Calculated properties

compound  case  theory  remark  result
β-Si3N4(0001) with 6.0 OH/nm² and 6.0 NH/nm²  reaction Ru(dmbd)(CO)3 → Ru(dmbd)(CO)2* + CO (Ru(dmbd)(CO)3 = tricarbonyl(2,3-dimethylbutadiene)ruthenium), in-plane cell area 1.50 nm², pressure of the gas 10 Pa  transition-state theory on r2SCAN+rVV10  not checked against measurements; the slab has a lower form; with estimated vibrations  Arrhenius-form activation energy for release of the gaseous product from the surface at 250 °C 0.13 eV; log₁₀ of the Arrhenius prefactor for desorption of the gaseous reaction product, in s⁻¹, at 250 °C 13.2; log10[k_des(product) (s⁻¹)] at 250 °C 12.0
amorphous SiO2 with 4.1×10¹⁴ OH/cm²  reaction [C4H9O3P]H* + Mo(NtBu)2(NMe2)2 → [C4H9O3P]Mo(NtBu)2(NMe2)* + HNMe2 (Mo(NtBu)2(NMe2)2 = bis(tert-butylimido)bis(dimethylamido)molybdenum) at a full inhibitor layer of butylphosphonic acid (bound by BuPO3H2 + OH* → PC4H10O3* + H2O; 3.4 per nm²), less one molecule per cell,, in-plane cell area 1.45 nm², pressure of the gas 10 Pa  transition-state theory on ωB97M-V//r2SCAN+rVV10  not checked against measurements; a chelated product may be lower; one patch of a glass that a learned potential made; the slab has a lower form; with estimated vibrations  Arrhenius-form activation energy for release of the gaseous product from the surface at 250 °C 1.23 eV; log10[k_des(product) (s⁻¹)] at 250 °C 7.7
amorphous Al2O3 with 7.2×10¹⁴ OH/cm²  reaction O-H* + Mo(MeCp)(CO)2(NO) → O-Mo(CO)2(NO)* + MeCpH (Mo(MeCp)(CO)2(NO) = dicarbonyl(methylcyclopentadienyl)(nitrosyl)molybdenum), in-plane cell area 1.11 nm², pressure of the gas 10 Pa  transition-state theory on ωB97M-V//r2SCAN+rVV10  not checked against measurements; one patch of a glass that a learned potential made; the slab has a lower form; with estimated vibrations  Arrhenius-form activation energy for release of the gaseous product from the surface at 250 °C 0.80 eV; log10[k_des(product) (s⁻¹)] at 250 °C 10.0
amorphous HfO2 with 6.7×10¹⁴ OH/cm²  reaction OH* + FC6H4NH2 → C6H5FN* + H2O, in-plane cell area 1.19 nm², pressure of the gas 10 Pa  transition-state theory on optB88-vdW//r2SCAN+rVV10  not checked against measurements; one patch of a glass that a learned potential made  Arrhenius-form activation energy for release of the gaseous product from the surface at 250 °C 0.85 eV; log10[k_des(product) (s⁻¹)] at 250 °C 8.7